amorphous InZnO_x (In/Zn = 1/3), Zn atom (bonded to 3 O and 1 H; to 4 O without the defect; 1.68 Å from the defect) at an O vacancy holding one H (charge -1; as H on metal; the missing O was bonded to 1 In and 3 Zn; nearest metals In at 1.7 Å, Zn at 1.9 Å, Zn at 2.0 Å, Zn at 2.2 Å and Zn at 3.1 Å) | HSE06 on r2SCAN geometries (remark: such values missed their lab check; a learned potential made the glass; it may ionize in a larger cell; metals trap two of the electrons, and in HSE06 such forms are almost never as stable as charge +1) | electric quadrupole interaction constant C_Q(⁶⁷Zn): -19.5 MHz
amorphous InZnO_x (In/Zn = 1/2), Zn atom (bonded to 4 O; 3.73 Å from the defect) at interstitial H (charge +1; as a hydroxyl; nearest metals Zn at 2.3 Å, Zn at 2.5 Å, Zn at 2.5 Å, In at 2.6 Å and Zn at 2.7 Å) | HSE06 on r2SCAN geometries (remark: such values missed their lab check; a learned potential made the glass) | electric quadrupole interaction constant C_Q(⁶⁷Zn): 15.0 MHz